Crystal, Space group, System, Theory, Remark, Result
amorphous ternary oxide containing gallium and zinc in a mole ratio of 1 to 1, -, "O atom (bonded to 2 Ga and 2 Zn; 2.80 Å from the defect) at an O vacancy holding one H (charge -1; as H on metal; the missing O was bonded to 2 Ga and 2 Zn; nearest metals Ga at 1.7 Å, Zn at 2.1 Å, Ga at 2.3 Å, Zn at 2.4 Å and Zn at 2.8 Å)", LAK on r2SCAN geometries, such values missed their lab check; a learned potential made the glass; it may ionize in a larger cell; metals trap two of the electrons, ¹⁷O quadrupole coupling constant (C_Q) 3.05 MHz
AlSb (F-43m) with Sn on 1.56% of the Al sites (2.7×10²⁰ cm⁻³), -, "periodic array of neutral dopants, at the undoped r2SCAN+rVV10 lattice, no spin-orbit coupling", TASK on r2SCAN geometries, not checked against measurements, doping-induced valence band edge shift (aligned at the host cores) -0.007 eV; Bloch character retained by the valence band edge 99 %; projection of the VBM state onto Sn 0.5 %; Ev(minority spin) − Ev(majority spin) 0.007 eV; host-core-aligned shift of the conduction band minimum (CBM) with doping 0.005 eV; unfolded spectral weight of the conduction band minimum 88 %
hexagonal tungsten carbide, P-6m2, "beryllium diffusing by the vacancy mechanism, substitutional on the W site, paired with a W vacancy, chemical potentials limited by the elemental phases or spontaneous vacancy formation, competing compounds neglected", r²SCAN, this method missed its lab check; may not be converged with the cell's size; diffusion in real samples may be far faster, activation energy for diffusion including vacancy formation in the tungsten-rich limit 8.79 eV; activation energy for diffusion including vacancy formation in the carbon-rich limit 8.32 eV
the aqueous oxidation of the Si-Ge bond of SiH2(GeH3)-GeH3 (a cluster model of SiGe) by HO2⁻, -, "1 further explicit water, etchant at 1 mol/L, multistep oxidation", LC-ωPBE-D3(BJ)/SMD//B3LYP-D4, "this method missed its lab check; with so few waters the separated reactants lie too high, so the etchant seems too reactive", "G(reactant complex) − G(separated reactants) at 25 °C 30.9 kJ mol⁻¹; G_rel of the 1st TS (forming Si–O bond, 25 °C, zero at separated reactants) 37.9 kJ mol⁻¹; ΔG(separated reactants → intermediate adduct) at 25 °C 15.7 kJ mol⁻¹; relative Gibbs energy of TS2 at 25 °C (forming Ge–O, breaking Si–Ge and O–O, separated reactants = 0) 63.3 kJ mol⁻¹; relative Gibbs energy of the post-reaction complex (25 °C, separated reactants as zero) -410.5 kJ mol⁻¹"